GGA-PBEsol predicts that cubic STO (Pm-3m) (remark: doubtful) has a directional harmonic mean hole mass ⟨1/mh*⟩⁻¹ of 1.140 m0.
GGA-PBE predicts that NaLuTi2O6 (Amm2) (P = 7.5 GPa) has a directional harmonic mean hole mass ⟨1/mh*⟩⁻¹ of 1.454 m0.
GGA-PBEsol gives La2Sn2O7 (Fd-3m) a directional harmonic mean hole mass ⟨1/mh*⟩⁻¹ of 1.058 m0.
BLYP gives SnSiO4 (P-3m1) a directional harmonic mean hole mass ⟨1/mh*⟩⁻¹ of 2.173 m0.
GGA-PBE predicts that InGa5N6 (R3) (+1.6% biaxial strain in the (11-20) plane) has a directional harmonic mean hole mass ⟨1/mh*⟩⁻¹ of 0.296 m0, a strain energy of 6.166 meV per atom and a direction-averaged in-plane stress σip (positive for tension) of 4.994 GPa.
GGA-PBEsol predicts that Mg2Zn2STe3 (Pm) (-0.8% isotropic strain within the (001) plane) has a directional harmonic mean hole mass ⟨1/mh*⟩⁻¹ of 0.299 m0, a strain energy of 0.991 meV per atom and a direction-averaged in-plane stress σip (positive for tension) of -0.657 GPa.
revPBE gives Sr2OCl2 (Cmmm) (P = 3 GPa) (remark: doubtful) a directional harmonic mean hole mass ⟨1/mh*⟩⁻¹ of 2.056 m0.
GGA-PBE gives Sc2GaAlO6 (P-6m2) a directional harmonic mean hole mass ⟨1/mh*⟩⁻¹ of 1.161 m0.
r²SCAN+D3(BJ) predicts that antimony triiodide (P6_3) has a directional harmonic mean hole mass ⟨1/mh*⟩⁻¹ of 4.309 m0.
r²SCAN predicts that LuAP (P6_3/mmc) has a directional harmonic mean hole mass ⟨1/mh*⟩⁻¹ of 1.209 m0.
GGA-PBEsol predicts that In2Ga2AlP5 (R3m) (-3.6% biaxial strain in the (0001) plane, other dimensions held) has a directional harmonic mean hole mass ⟨1/mh*⟩⁻¹ of 0.283 m0, a strain energy of 36.38 meV per atom and a direction-averaged in-plane stress σip (positive for tension) of -7.751 GPa.
TPSS predicts that a sheet of InSe (-0.75% biaxial strain in its plane) has a directional harmonic mean hole mass ⟨1/mh*⟩⁻¹ of 4.445 m0, a strain energy of 1.010 meV per atom and an average in-plane stress σ2D (+ tensile, − compressive) of -0.488 N/m.